First-principles data

r2SCAN+rVV10 predicts that Ag3 Se4 Te2 (C2/m, No. 12) has an interband imaginary permittivity ε″ at 0.5 eV of 30, an interband imaginary permittivity ε″ at 0.75 eV of 29, an interband imaginary permittivity ε″ at 1 eV of 17, an interband imaginary permittivity ε″ at 1.25 eV of 14, an interband imaginary permittivity ε″ at 1.5 eV of 12 and an interband imaginary permittivity ε″ at 2 eV of 12.
r²SCAN gives La2Ru2Ge2C (C2/m) an interband imaginary permittivity ε″ at 0.5 eV of 43, an interband imaginary permittivity ε″ at 0.75 eV of 29, an interband imaginary permittivity ε″ at 1 eV of 20, an interband imaginary permittivity ε″ at 1.25 eV of 19, an interband imaginary permittivity ε″ at 1.5 eV of 19 and an interband imaginary permittivity ε″ at 2 eV of 15.
r²SCAN gives Ir1 Pt1 Ru1 V1 (Pmmm, No. 47) an interband imaginary permittivity ε″ at 0.5 eV of 45, an interband imaginary permittivity ε″ at 0.75 eV of 67, an interband imaginary permittivity ε″ at 1 eV of 73, an interband imaginary permittivity ε″ at 1.25 eV of 70, an interband imaginary permittivity ε″ at 1.5 eV of 59 and an interband imaginary permittivity ε″ at 2 eV of 51.
r²SCAN predicts that Rh6Al5Si (Immm) has an interband imaginary permittivity ε″ at 0.5 eV of 24, an interband imaginary permittivity ε″ at 0.75 eV of 20, an interband imaginary permittivity ε″ at 1 eV of 19, an interband imaginary permittivity ε″ at 1.25 eV of 17, an interband imaginary permittivity ε″ at 1.5 eV of 15 and an interband imaginary permittivity ε″ at 2 eV of 12.